compound  space group  system  method  result
Ba2RhPd  R3m  +1.5% uniaxial strain along [1-100]  PET-OMAD-S (machine-learned potential)  softest optical mode frequency at q = 0 (negative if unstable) 46.42 cm^-1
ZnCd2Mg3Se6  No. 156  -  r2SCAN meta-GGA  softest optical mode frequency at q = 0 (negative if unstable) 25.13 cm^-1; isotropic average of the lattice thermal conductivity tensor at 300 K 5.745 W/(m·K); phonon thermal conductivity perpendicular to the c-axis at 300 K 6.853 W/(m·K); orientation-averaged phonon thermal conductivity at 300 K for isotopically pure material 5.960 W/(m·K)
HfTa2Mo  P4/mmm  -  N12  E_f 0.0 eV/atom
Sr2ZrTiO6  C2/m  -  HSE06 hybrid DFT  lattice parameter along the a axis 9.787 Å; unit-cell parameter b 5.662 Å; unit-cell edge length c 5.686 Å; density 5.304 g/cm³; average nearest-neighbour interatomic distance 2.090 Å; β (conventional cell) 125.4 °